Simulation summary

A Zn atom (neighbours O at 1.94, 2.07 and 2.08 Å; nearest metal In at 2.82 Å; 1.66 Å from the defect) with the most spin in its sphere at an O vacancy holding one H (charge 0; as H on metal; the missing O was bonded to 1 In, 1 Ga and 1 Zn; nearest metals Zn at 1.7 Å, In at 2.1 Å, Ga at 2.5 Å, Zn at 3.2 Å and Zn at 3.5 Å) in a-InGaZnO4 (cooling rate 270 K/ps) was studied in HSE06 on r2SCAN geometries (remark: not checked against measurements; a learned potential made the glass; the isotropic part lacks core polarization; this form is never the stable one in HSE06), where its Fermi contact term a_iso for ⁶⁷Zn equals 407 MHz, its smallest-magnitude principal component of the zinc-67 hyperfine interaction equals 396 MHz, its ⁶⁷Zn hyperfine principal value (intermediate in magnitude) equals 397 MHz and its principal ⁶⁷Zn HFCC (largest in magnitude) equals 428 MHz. Within rev-vdW-DF2, an adlayer of CN on Ru(10-15) (1.35 nm² cell) (remark: lies above a mixture of thinner and denser layers in rev-vdW-DF2) is found to have an integral formation energy per adsorbate at 10.3 nm⁻² coverage, vs. CH4(g), NH3(g) and H2(g) of 2.01 eV. An O atom (bonded to Si and Ti of the surface) of reacted O2 (split into 2 × O (on Si and Ti)) on bare, unpassivated (001) surface of the C54 polymorph of TiSi2 (coverage 0.64 per nm²) was studied in r2SCAN ΔSCF on r2SCAN+rVV10 geometries (remark: not checked against measurements; the thin slab distorts; the surface is metastable, as it has a lower form; other products may be lower), where its O 1s binding energy shift relative to O bonded to 2 H in gas-phase H2O, with the work function of the adsorbate-free surface added equals -6.03 eV, its initial-state component of the O 1s XPS chemical shift with respect to O coordinated by 2 H in gaseous H2O, after addition of the adsorbate-free substrate's work function equals -0.66 eV and its core-hole relaxation component of the oxygen 1s binding energy shift relative to O bonded to 2 H in an isolated H2O molecule, vacuum-aligned by adding the work function of the adsorbate-free slab equals -5.37 eV. the gas-phase conversion of AlCl3 to Al(CH3O)Cl2 via protonolysis by CH3OH with release of HCl was studied in PW6B95-D3(BJ)//ωB97X-D3(BJ), where its ΔH_rxn at 298 K equals 15.5 kJ/mol.